Q: What does DFT (r2SCAN) give for a Zn atom (neighbours O at 1.92, 1.96, 2.06, 2.23 and 2.23 Å; nearest metal Ga at 2.92 Å) in In-Ga-Zn oxide (amorphous, 3:1:1 metal atomic ratio) (sample 7, generated by quenching, no defect introduced) (remark: not checked against measurements; a learned potential made the glass)?
A: The initial-state Zn 1s binding-energy shift (relative to its element's mean in the defect-free film) is 0.28 eV.

Q: What does DFT-PBEsol give for AuSn (P63/mmc) (NiAs-type structure)?
A: The lattice constant a is 4.333 Å and the lattice constant c is 5.552 Å.
As measured, AuSn (P63/mmc) has a = 4.323, c = 5.517 Å (δ).

Q: What does B3LYP-D4/C-PCM give for the aqueous cleavage of the Si-N bond of Si(OH)3-N(CH3)SiH3 (a cluster model of SiCN) by H3PO4 (3 further explicit waters, etchant at 1 mol/L, associative path) (remark: this method missed its lab check; ωB97M-V's Si-N barriers are far below those from measured etch rates)?
A: The Gibbs energy rise at 25 °C (between the two points that set ωB97M-V's barrier) is 30.0 kJ/mol.

Q: What does PBEsol ΔSCF on r2SCAN geometries give for Cd replacing Ga in zinc-blende GaAs (charge -1, atom: As with 3 Ga at 2.41 Å and 1 Cd at 2.58 Å, 2.6 Å from the defect) (remark: such values missed their lab check; one k-point can split like atoms by about 0.3 eV)?
A: The core-level As 3d binding-energy shift (relative to the perfect crystal) is -0.54 eV.

Q: What does ωB97M-V/C-PCM//B3LYP-D4 give for the reaction of NH<sub>2</sub>OH with Ge(GeH<sub>3</sub>)<sub>4</sub> in water to give Ge(GeH<sub>3</sub>)<sub>3</sub>(ONH<sub>2</sub>) and GeH<sub>4</sub> (un-ionized molecules at 1 M in pure water, without explicit solvation) (remark: checked against only a few measurements)?
A: The Gibbs energy of reaction at 25 °C is 28.2 kJ/mol.

Q: What does hybrid DFT (HSE06) give for Ge on Si's site next to Mg on Si's site in α-quartz SiO2 (P3221) (charge -1, spin 1/2, about C1 symmetry, nucleus: Si with 4 O at 1.61 to 1.63 Å, 3.76 Å from the atom with the most spin) (remark: HSE06, which gave the structure, may spread the hole too far; the isotropic part lacks core polarization)?
A: The principal ²⁹Si hyperfine value (smallest in size) is 15.4 MHz, the principal ²⁹Si hyperfine value (middle in size) is 19.8 MHz and the principal ²⁹Si hyperfine value (largest in size) is 20.1 MHz.

Task: estimate the HSE06-D3(BJ)//r2SCAN+rVV10 with a ωB97M-V cluster correction result for the reaction BH3(g) → BH2* + H* (dissociative adsorption) at the two atoms of one dimer (bare Si and bare Si) on H/Si(001)-(2×1), H-covered everywhere but the reaction site (in-plane supercell area 2.36 nm²) (remark: r2SCAN+rVV10 missed its lab check on barriers; a higher saddle may lie on the way; the saddle covers only a later part of the step; the saddle covers only part of the step).
Answer: reverse barrier 0.09 eV

Q: What does LAK on r2SCAN geometries give for an O atom (bonded to 3 Ga; 3.11 Å from the defect) at an O vacancy with two H 2.7 and 4.2 Å away (charge +2; as one H on metal and a hydroxyl; the missing O was bonded to 3 Ga; the metals nearest to the vacant site are Ga at 2.0 Å, Ga at 2.1 Å, Ga at 2.4 Å, Ga at 2.8 Å and Ga at 3.4 Å) in a-Ga-Zn-O (cation ratio Ga:Zn = 5:1) (remark: such values missed their lab check; a learned potential made the glass)?
A: The quadrupole coupling C_Q of ¹⁷O is 6.23 MHz.

Q: What does harmonic transition-state theory on r2SCAN+rVV10//rev-vdW-DF2 give for the reaction Ru(cymene)(chd)* → Ru(cyclo[CH2CHCHCHCHCH])(cymene)* + H* on Ru(10-15) precovered with 5.9 NH per nm² (1.69 nm² cell, chd: 1,3-cyclohexadiene, cymene: p-cymene) (remark: the same calculation in rev-vdW-DF2 missed its lab check on clean surfaces' barriers; the layer rearranges into a higher form than its reference, and a lower one may exist; the search may have missed a lower arrangement of the layer; may be too fast, as any rise to the separated fragments isn't counted)?
A: The log10 of the reaction probability per collision from the gas (300 °C, if the layer doesn't block it) is 0.0.

Q: What does DD-PBE0 on HSE06 geometries give for a La–Si defect pair (La<sub>Hf</sub>–Si<sub>Hf</sub>) in HfO<sub>2</sub> (Pca2<sub>1</sub>) (charge 0, spin 1/2, about C1 symmetry, nucleus: Hf with 7 O at 2.06 to 2.20 Å, 2.14 Å from the atom with the most spin) (remark: a lower, rearranged state exists; the electron may be partly the host's own)?
A: The net spin on the atom (in its Voronoi cell) is -0.008 electrons.

Task: estimate the harmonic transition-state theory on r2SCAN+rVV10//rev-vdW-DF2 result for the reaction HCl* → Cl* + H* on Si-terminated MnP-type RhSi(011) (axes b < a < c) precovered with 15.2 F per nm² (slab cell with a surface area of 1.58 nm²) (remark: the same calculation in rev-vdW-DF2 missed its lab check on clean surfaces' barriers; the surface itself rearranges; the layer rearranges into a lower form than its reference; an adsorbed state may be short-lived; the layer has a lower arrangement that the search missed; may include a further rebuilding of the surface; the layer is metastable; only an estimate, as no saddle converged; may be too fast, as any rise to the separated fragments isn't counted; a reactant or product has no intact minimum).
Answer: log10 of the backward rate constant in s⁻¹ (300 °C, per site at unit coverages) 7.3

Task: estimate the DFT-PBEsol result for structurally amorphous Ir<sub>50</sub>Ta<sub>50</sub> (melt-and-quench method) (remark: a learned potential made the glass).
Answer: shortest distance from Ir to the nearest Ir 2.50 Å, shortest distance from Ir to the nearest Ta 2.44 Å and shortest distance from Ta to the nearest Ta 2.61 Å

Task: estimate the r2SCAN ΔSCF result for an O atom (neighbours Ga at 1.89 Å (which has 5 O), In at 2.06 Å (5 O), In at 2.20 Å (5 O); 2.24 Å from the defect) at an O vacancy holding one H (charge -1; as H on metal; the missing O was bonded to 2 In and 1 Ga; nearest metals Ga at 1.9 Å, In at 2.3 Å, In at 2.3 Å, In at 3.3 Å and In at 3.5 Å) in In-Ga-Zn oxide (amorphous, 3:2:1 metal atomic ratio) (remark: not checked against measurements; a learned potential made the glass; it may ionize in a larger cell; metals trap two of the electrons, and in HSE06 such forms are almost never as stable as charge +1; without the cell's charged background, about 0.2 eV higher per unit of positive charge).
Answer: core-level O 1s binding-energy shift (relative to its element's mean in the defect-free film) -0.44 eV

Task: estimate the DFT (r2SCAN) result for a Zn atom (neighbours O at 1.96, 1.98 and 1.99 Å; H at 1.64 Å; nearest metal Zn at 2.97 Å; 1.64 Å from the defect) at interstitial H (charge -1; as H on metal; nearest metals Zn at 1.6 Å, Zn at 1.7 Å, Ga at 3.0 Å, Ga at 3.1 Å and Zn at 3.6 Å) in amorphous In-Ga-Zn oxide (In:Ga:Zn = 1:1:4) (remark: not checked against measurements; a learned potential made the glass; usually not the lowest form at this charge; without the cell's charged background, about 0.2 eV higher per unit of positive charge; with the core hole its sign may differ).
Answer: initial-state Zn 1s binding-energy shift (relative to its element's mean in the defect-free film) 0.22 eV and initial-state Zn 1s binding-energy shift (relative to the same atom without the defect) 0.25 eV

Task: estimate the DFT (r2SCAN) result for Ce_Sr-doped cubic SrTiO<sub>3</sub> (Pm-3m) at 6.25% Sr-site occupancy (1.0×10^21 cm^-3) (neutral dopants in a periodic supercell, undoped r2SCAN lattice parameters, without SOC) (remark: not checked against measurements; forms that distort the whole host were lower).
Answer: Fermi level above the conduction band edge 0.156 eV

Task: estimate the rev-vdW-DF2 result for the band of the skeletal bend at CH bonded to two C and Co (mixed with the antisymmetric Co-C stretch of CH bonded to two C and Co; 2 modes per cell) at the reacting site after the step CoCp(CO)2 → Co(C5H5)(CO)* + CO* on bare (111)-oriented Rh (1.0 nm² per periodic cell) (remark: not checked against measurements; the product may have lower forms).
Answer: infrared intensity (per cell, field normal to the surface) 0.7 km/mol

Task: estimate the DFT (r2SCAN) result for interstitial Se in zinc-blende ZnSe (spin magnetic moments of 1 and 0 μB in charge states +1 and 0, respectively) (remark: from an extrapolated curve; such barriers missed their lab check, and real ones can be far lower).
Answer: Marcus capture barrier (electron capture at charge +1) 1.79 eV, classical capture barrier from the configuration-coordinate curves (hole capture at charge 0) 0.01 eV and Marcus capture barrier (hole capture at charge 0) 0.02 eV

Task: estimate the HSE06-D3(BJ)//r2SCAN+rVV10 result for a neutral Se atom on As's site in unpassivated clean GaAs(110) surface (in-plane supercell area 1.35 nm²) (remark: r2SCAN+rVV10 missed its lab check; its electronic state is in doubt; may include the trapping of the dopant's carrier).
Answer: segregation energy from the sixth atomic layer to the top atomic layer (negative if favourable) -0.99 eV, segregation energy from the sixth atomic layer to the second atomic layer (negative if favourable) -0.41 eV, segregation energy from the sixth atomic layer to the third atomic layer (negative if favourable) -0.31 eV and segregation energy from the sixth atomic layer to the fourth atomic layer (negative if favourable) -0.23 eV

Q: What does DD-r2SCAN give for a Mg–H defect pair (Mg<sub>Hf</sub>–H<sub>i</sub>) in ordered Hf<sub>0.5</sub>Zr<sub>0.5</sub>O<sub>2</sub> (Pc) (overall spin moment 1 μB when the defect charge is +2, 0 μB when it is +1, metastable arrangement when it is +1) (remark: the host itself traps this carrier about as well)?
A: The transition level above valence band (+2/+1) is 0.98 eV and the transition level below conduction band (+2/+1) is 5.35 eV.

Q: What does DFT (r2SCAN) give for wurtzite-type GaN with beryllium substituted on 8.33% and germanium on 8.33% of the cation sites (no applied stress, one quasirandom Ga<sub>40</sub>Be<sub>4</sub>Ge<sub>4</sub>N<sub>48</sub> supercell, lowest-energy route found for polarity inversion of 48 f.u., path unconstrained) (remark: not checked against measurements)?
A: The switching barrier is 104.6 meV per formula unit.

Task: estimate the RPBE result for interfacial Mn at coincident Rh(111)/w-AlN(000-1) (N-terminated) (0.75 nm² of interface per solute atom, surface cell ratio 4:3, relative rotation 30°, residual AlN strain -0.1% / -0.1%) (remark: the same calculation in r2SCAN missed its lab check; an idealized interface, with no sites tried inside the AlN; includes a transfer of charge that parted faces wouldn't have).
Answer: Rice-Wang change in the work of separation per solute atom (negative if embrittling) (solute on the AlN fracture surface) -1.05 eV

Q: What does ωB97M-V/SMD//B3LYP-D4 give for the wet-etch step in which aqueous F⁻ breaks the Ge-Sn bond of the GeSn cluster model GeH<sub>2</sub>(OH)-SnH<sub>3</sub> (1 M etchant, +3 explicit H2O, direct reaction, no adduct formed) (remark: this method missed its lab check)?
A: The Gibbs energy of the first transition state relative to the separated reactants (Ge-F forms, Ge-O forms and Ge-Sn breaks, 25 °C) is 108.6 kJ/mol and the Gibbs energy of the second transition state relative to the separated reactants (H transfer, 25 °C) is 122.7 kJ/mol.

Q: What does HSE06 on r2SCAN+rVV10 geometries give for polar orthorhombic (Pca21) ZrO2 with Sr on 6.25% of the cation sites and Mo on 6.25% of the cation sites (stress-free, one quasi-random Zr28Sr2Mo2O64 cell, uniform polarization reversal with oxygen crossing the cation planes, through Pbcm)?
A: The theoretical band gap (at the transition state) is 3.20 eV.

Q: What does rev-vdW-DF2 give for the band of the bend of CH bonded to two C and Ru (mixed with the skeletal bend at CH bonded to two C and Ru; the 6th highest in wavenumber of 7 such; 11 modes per cell) at the reacting site after the step RuCp2 → C10H9Ru* + H* (RuCp2 dissociates at a C-H bond of a ring) on Ir(111) with a (2×2) O adlayer at quarter-monolayer coverage in fcc hollows (1.0 nm² per periodic cell) (remark: such values missed their lab check in r2SCAN+rVV10; the product may have lower forms)?
A: The harmonic wavenumber (intensity-weighted mean) is 831 cm-1.

Task: estimate the hybrid DFT (HSE06) result for a Cl interstitial in cubic BAs (defect charge of +1) (remark: from a small supercell, whose images affect the defect strongly; rough, as an atom is too loosely held to be harmonic).
Answer: on-site force constant of Cl (softest direction) 2.6 eV/Å², on-site force constant of Cl (intermediate direction) 15.0 eV/Å² and on-site force constant of Cl (stiffest direction) 41.7 eV/Å²

Task: estimate the result of a collision-limit estimate on ωB97M(2)//PBE0-D3(BJ) for the gas-phase reaction Hf(NiPr2)(OMe)3 → Hf(OMe)3 + NiPr2 (remark: not checked against measurements).
Answer: log10 of an upper bound on the high-pressure rate constant in s⁻¹ (200 °C) -21.3, log10 of an upper bound on the high-pressure rate constant in s⁻¹ (300 °C) -13.9 and log10 of an upper bound on the high-pressure rate constant in s⁻¹ (400 °C) -8.7

Q: What does RPBE on r2SCAN geometries give for Rh on N's site in Nb2N (P-31m) (the lowest of the inequivalent sites, rich limits set by the pure elements or spontaneous vacancies, ignoring other compounds) (remark: not checked against measurements)?
A: The solution energy (Nb-rich, Rh from bulk Rh) is 3.29 eV and the solution energy (N-rich, Rh from bulk Rh) is 5.73 eV.

Q: What does rev-vdW-DF2 give for a single V atom adsorbed on clean AlN(10-10) (remark: the same calculation in r2SCAN+rVV10 missed its lab check on barriers; assumes that the spin changes freely along the path)?
A: The hopping diffusion barrier in the easiest direction is 0.698 eV and the hopping diffusion barrier in the second easiest direction is 2.099 eV.

Task: estimate the r2SCAN on HSE06 geometries result for a B–P defect pair (B<sub>Si</sub>–P<sub>Si</sub>) in HfSiO<sub>4</sub> (I4<sub>1</sub>/amd) (charge -1, spin 1/2, about C1 symmetry, nucleus: Hf with 8 O at 2.11 to 2.27 Å, 3.48 Å from the atom with the most spin) (remark: this charge is never the stable one; the isotropic part lacks core polarization).
Answer: isotropic ¹⁷⁷Hf hyperfine coupling a -8.43 MHz and axial ¹⁷⁷Hf hyperfine coupling b (A∥ = a + 2b) 0.33 MHz

Task: estimate the binary-encounter-Bethe (BEB) theory on Hartree-Fock orbitals with an ωB97M-V threshold result for gaseous GaMe(vinyl) (name: methyl(vinyl)gallium) (remark: this method missed its lab check).
Answer: peak total electron-impact ionization cross section 11.3 Å²

Q: What does harmonic transition-state theory on RPBE//rev-vdW-DF2 give for oxygen-assisted abstraction Mo(C<sub>6</sub>H<sub>6</sub>)(CO)<sub>3</sub>* + O* → Mo(C<sub>6</sub>H<sub>6</sub>)(CO)<sub>2</sub>* + CO<sub>2</sub>* on Mo(110) precovered with 9.1 O per nm² (slab cell with a surface area of 1.75 nm²) (remark: the barrier may be far too high, as the path may not begin at the reactant's lowest pose; may be too fast, as any rise to the separated fragments isn't counted)?
A: The log10 of the forward rate constant in s⁻¹ (200 °C, per site at unit coverages) is -38.9, the log10 of the forward rate constant in s⁻¹ (300 °C, per site at unit coverages) is -29.9 and the log10 of the forward rate constant in s⁻¹ (400 °C, per site at unit coverages) is -23.5.

Task: estimate the r2SCAN-D4/SMD//B3LYP-D4 result for Zn–Te bond cleavage in Zn(OH)(H<sub>2</sub>O)<sub>2</sub>-TeH (a cluster model of ZnTe) by HF in aqueous solution (3 extra explicit H2O, [etchant] = 1 M, incoming ligand coordinates to the metal first) (remark: this method missed its lab check; a structure keeps a stray imaginary mode; the metal has fewer neighbors than in many solids, so may react far more easily than its film; the metal may hold too few waters; ωB97M-V's barriers on metals are below measured ones).
Answer: Gibbs energy barrier at 25 °C (largest rise from the reactants or any minimum reached first) 50.6 kJ/mol and log10 of the Eyring rate per bond in s⁻¹ (25 °C, 1 mol/L of etchant) 3.9